{"formula": "Li₂In₅", "sg": "C2/m, #12", "xc": "r2SCAN meta-GGA", "magnetic moment [Bohr magnetons per atom]": 0.00}
{"formula": "CsSmO₂", "sg": "P6₃/mmc, #194", "xc": "r2SCAN meta-GGA", "remark": "4f moments left out", "magnetic moment [Bohr magnetons per atom]": 0.00}
{"formula": "MnRh₄In₃", "sg": "P4/mmm, #123", "xc": "r2SCAN meta-GGA", "magnetic moment [Bohr magnetons per atom]": 0.59}
{"formula": "Sr₃Ni₄In₄", "sg": "I4̄3m, #217", "xc": "r2SCAN meta-GGA", "magnetic moment [Bohr magnetons per atom]": 0.00}
{"formula": "ordered Cs₀.₅Li₀.₅F", "sg": "C2/c, #15", "xc": "r²SCAN+rVV10", "magnetic moment [Bohr magnetons per atom]": 0.00}
{"formula": "Ti2Ni3Cu3", "sg": "Pmm2", "xc": "r2SCAN meta-GGA", "magnetic moment [Bohr magnetons per atom]": 0.00}
{"formula": "BaGa2Ge2O8", "sg": "P21/c", "xc": "HSE06 hybrid DFT", "magnetic moment [Bohr magnetons per atom]": 0.00}
{"formula": "Na3Cu2FeO6", "sg": "C2/m", "xc": "r²SCAN+U", "remark": "the magnetic order is undecided", "magnetic moment [Bohr magnetons per atom]": 0.42}
{"formula": "CsScW₂O₈", "sg": "P3̄m1, #164", "xc": "r²SCAN+rVV10", "magnetic moment [Bohr magnetons per atom]": 0.00}
{"formula": "rubidium rhodizonate", "sg": "C2/m, #12", "xc": "r²SCAN+rVV10", "magnetic moment [Bohr magnetons per atom]": 0.00}
{"formula": "Cr6O11", "sg": "P-1", "xc": "r²SCAN+U", "magnetic moment [Bohr magnetons per atom]": 0.82}
{"formula": "zircon-type thorium silicate", "xc": "r²SCAN+rVV10", "magnetic moment [Bohr magnetons per atom]": 0.00}
{"formula": "Nb7Mo5", "sg": "Cmmm", "xc": "r2SCAN meta-GGA", "magnetic moment [Bohr magnetons per atom]": 0.00}
{"formula": "Zr₁₀RhSb₅", "sg": "I422, #97", "xc": "r2SCAN meta-GGA", "magnetic moment [Bohr magnetons per atom]": 0.00}
{"formula": "RhSnS", "sg": "P2₁/c, #14", "xc": "r²SCAN+rVV10", "magnetic moment [Bohr magnetons per atom]": 0.00}
{"formula": "LaCrO₄Cl", "sg": "C2/m, #12", "xc": "r²SCAN+U", "magnetic moment [Bohr magnetons per atom]": 0.00}
{"formula": "Pr₂SeS₂", "sg": "P3̄m1, #164", "xc": "HSE06 hybrid DFT", "remark": "4f moments left out", "magnetic moment [Bohr magnetons per atom]": 0.00}
{"formula": "Mo₂IrB₂", "sg": "Pnnm, #58", "xc": "r2SCAN meta-GGA", "magnetic moment [Bohr magnetons per atom]": 0.00}
{"formula": "tin(II) hydroxychloride", "sg": "P1̄, #2", "xc": "r²SCAN+rVV10", "magnetic moment [Bohr magnetons per atom]": 0.00}
{"formula": "Y₅GaS₄", "sg": "I4/m, #87", "xc": "r2SCAN meta-GGA", "magnetic moment [Bohr magnetons per atom]": 0.00}
{"formula": "Ba₃Pd₄As₄", "sg": "Pmmm, #47", "xc": "r2SCAN meta-GGA", "magnetic moment [Bohr magnetons per atom]": 0.00}
{"formula": "In₅Bi₃", "sg": "I4/mcm, #140", "xc": "r2SCAN meta-GGA", "magnetic moment [Bohr magnetons per atom]": 0.00}
{"formula": "CaZn₂F₆", "sg": "C2/m, #12", "xc": "r2SCAN meta-GGA", "magnetic moment [Bohr magnetons per atom]": 0.00}
{"formula": "BaLaPd₂As₂", "sg": "P3̄m1, #164", "xc": "r2SCAN meta-GGA", "magnetic moment [Bohr magnetons per atom]": 0.00}